formula & symmetry & system & functional & remark & incompressibility [GPa] \\
\hline
monoclinic K₂Au₄AsP & #7 & m/n superlattice, m = 2, n = 2 & PET-OMat-S (machine-learned potential) & doubtful: it relaxed to a cell whose proportions differ from the given one's by over 8% & 24 \\
cubic Ru₂SiGe & #225 & m/n superlattice, m = 1, n = 1 & PET-MAD-S 1.6 (machine-learned potential) & - & 217 \\
monoclinic La₂Pt₂CuAuZn₄ & #11 & m/n superlattice, m = 2, n = 2 & PET-OMAD-S (machine-learned potential) & doubtful: it relaxed to a cell whose proportions differ from the given one's by over 8% & 91 \\
orthorhombic CdHgAs₄ & #22 & - & PET-OMAD-S (machine-learned potential) & - & 40 \\
monoclinic MgZnSbN₃ & #8 & m/n superlattice, m = 1, n = 1 & PET-OMat-S (machine-learned potential) & - & 117 \\
tetragonal HfVFeNi & #99 & - & PET-OMat-S (machine-learned potential) & - & 169 \\
cubic Cu₄InSb & #216 & - & MACE-MPA-0 (machine-learned potential) & - & 84 \\
tetragonal Cs₂Cd₂PSb & #99 & - & PET-OMat-S (machine-learned potential) & - & 16 \\
BaSrMg2P2H2 & P3m1 & 1 + 1 superlattice & PET-OMat-S (machine-learned potential) & - & 39 \\
YNi2SiGe & Pma2 & 2 + 2 superlattice & MACE-MPA-0 (machine-learned potential) & - & 119 \\
tetragonal RhAuCd₄ & #123 & - & GGA-PBEsol & - & 82 \\
monoclinic IrSnSe & #14 & - & PET-OMat-S (machine-learned potential) & - & 115 \\
orthorhombic V₂FeRu & #47 & m/n superlattice, m = 3, n = 3 & PET-OMat-S (machine-learned potential) & - & 218 \\
tetragonal Co₄CuAg & #129 & m/n superlattice, m = 2, n = 2 & SevenNet-0 (machine-learned potential) & doubtful: it relaxed to a cell whose proportions differ from the given one's by over 8% & 158 \\
trigonal Y₂H₂ClI₃ & #156 & - & rVV10 & - & 30 \\
hexagonal PdNi₃ & #194 & - & PET-OMat-S (machine-learned potential) & - & 187 \\